gaseous Li(Me-amd), name: (N,N'-dimethylacetamidinato)lithium by binary-encounter-Bethe (BEB) theory on Hartree-Fock orbitals with an ωB97M-V threshold (remark: not checked against measurements) → Maxwellian electron-impact ionization rate coefficient at Te = 2 eV 1.1e-15 m³/s, Maxwellian electron-impact ionization rate coefficient at Te = 3 eV 5.6e-15 m³/s, Maxwellian electron-impact ionization rate coefficient at Te = 5 eV 2.8e-14 m³/s, Maxwellian electron-impact ionization rate coefficient at Te = 10 eV 1.2e-13 m³/s
BuPO3H2 adsorbed on amorphous Si2N2O with 1.7 NH2, 3.4 OH and 3.4 NH per nm², coverage 0.85 per nm², intact by HSE06-D3//r²SCAN+rVV10 (remark: not checked against measurements; one small patch, and a learned potential made the glass; the surface is metastable, as it has a lower form) → adsorption energy E_ads (negative = exothermic) -1.65 eV
methylated a-SiO2 representing SiOCH, with surface densities of 2.8 nm⁻² for Si-CH3 and 1.4 nm⁻² for OH, reaction O-H* + Hf(MeCp)2Me2 → O-Hf(MeCp)2Me* + CH4 (Hf(MeCp)2Me2 = dimethylbis(methylcyclopentadienyl)hafnium), 1.45 nm² surface unit cell by optB88-vdW//r²SCAN+rVV10 (remark: r2SCAN+rVV10 missed its lab check on barriers; one patch of a glass that a learned potential made; the slab may have a lower form) → ΔE‡ (from the adsorbed state) 0.43 eV, TS energy relative to separated reactants -0.59 eV
substitutional W at a lattice site 2.2 Å below the stepped Ir(211) surface by r²SCAN+rVV10 on rescaled rev-vdW-DF2 geometries (remark: the same calculation in rev-vdW-DF2 missed its lab check on pure metals) → substitution energy of W for Ir relative to bulk W and bulk Ir -1.44 eV, energy change on moving the impurity to this site from an equivalent site 4.6 Å below the surface -0.36 eV